DFT results

| Crystal | Symmetry | System | Method | Remark | Result | lab value |
|---|---|---|---|---|---|---|
| monoclinic Hg6Cd2SeS3Te4 | Pm | - | PBEsol | - | volume per atom 30.3 Å^3/atom | - |
| chalcopyrite In0.5Ga0.5Sb | - | - | PET-MAD-S 1.6+D3(BJ) (machine-learned potential) | - | elastic stiffness coefficient c44 32.95 GPa; Hill-averaged Poisson ratio 0.275; HV (empirical estimate) 3.725 GPa; aggregate compressional wave velocity VP 3.739 km s⁻¹; polycrystalline transverse sound velocity 2.083 km s⁻¹; θD^el 219.2 K | - |
| orthorhombic SnO2 | Pnma | neutral tin vacancy (site 2 of 2), 48-site supercell, μ_O at the O-rich limit | MACE-MPA-0 (machine-learned potential) | - | E_f 4.20 eV | - |
| CdAs2 | I4122 | Re substituting for Cd, 1 in 8 | HSE06 | doubtful: a hybrid seldom loses a moment, so this one has probably kept a false state from its start | calculated largest gap near EF 0.608 eV; calculated energy separation between the highest filled and lowest empty states 0.000 eV; total spin moment ms of the cell 0.000 Bohr magnetons; largest atomic spin magnetic moment 0.000 Bohr magnetons | undoped CdAs2 (tetragonal, I4122): band gap 1.0 eV |
| orthorhombic KAgF3 | Pnma | (100) surface, thickness t = 12.3 Å | HSE06 | doubtful: it includes the strain energy of another functional's geometry | surface energy 0.10 J m-2 | - |
| orthorhombic ZrSnS2Se2 | Pmn21 | two-dimensional structure, 3 layers thick | HSE06+D3(BJ) | - | calculated band-gap energy 0.65 eV | - |
| tetragonal Rh4Ni | I4/m | (110) surface, thickness t = 12.5 Å | r2SCAN | - | surface energy 2.73 J m-2 | - |
| rhombohedral Pd3AuSn6 | R-3m | - | PET-OMAD-S (machine-learned potential) | - | compression modulus 89 GPa | - |
| tetragonal Cu2ZnSnSe4 | I-42m | chlorine substitutional on selenium, 1/16 substitution | PET-OMat-S (machine-learned potential) | - | energy of substitution -0.20 eV | - |
| alpha-TiAu | - | magnesium substitutional on titanium, 1/16 substitution | PBEsol | - | density of states within about 0.4 eV of the Fermi energy 0.681 states/eV per atom | - |
| orthorhombic NbMoSSe3 | Pmm2 | neutral selenium on the sulfur site, 24-atom supercell | MGGAC | - | density of states within about 0.4 eV of the Fermi energy 0.433 states/eV per atom | - |
| tetragonal ordered CdS0.5Se0.5 | I41/amd | (110) surface, thickness t = 3.9 Å | HISS | doubtful: this k-mesh is coarse for a metal | conduction band minimum below the vacuum level 3.97 eV | - |